Simulation summary

formula & space group & case & method & electron effective mass m* [m₀] \\
\hline
SnGeSi2O8 & C2 & -0.8% uniaxial strain along [100] & r²SCAN & 0.59 \\